With HSE06, we obtain for P at the C position paired with Sc at the Si position (P_C–Sc_Si) in 4H-carborundum (4H polytype, charge +1, spin 1/2, on the quasi-cubic site of C and the quasi-cubic site of Si, about Cs symmetry, nucleus: C with 3 Si at 1.83 to 1.85 Å and 1 Sc at 2.07 Å, 3.68 Å from the atom with the most spin, mean of 2 alike) (remark: rough, as it's sensitive to the k-mesh) an A_iso(¹³C) of 1.80 MHz and a ¹³C anisotropic hyperfine parameter b (A∥ = a + 2b) of 2.12 MHz.
Calculations on a Mg substitutional paired with an O substitutional (Mg_C–O_C) in C (carbon) [Fd-3m, cubic] (charge +2, spin 1, about C3v symmetry, nucleus: C with 4 C at 1.49 to 1.55 Å, 1.49 Å from the atom with the most spin, mean of 6 alike) with HSE06 yield an A_iso(¹³C) of -6.74 MHz, a ¹³C anisotropic hyperfine parameter b (A∥ = a + 2b) of 1.47 MHz, a spin-up minus spin-down electron count in the atom's Voronoi cell of 0.011 electrons, a s-orbital spin population in the atom's PAW sphere of -0.002 electrons and a p-projected spin magnetization within the atom's PAW sphere of 0.003 electrons.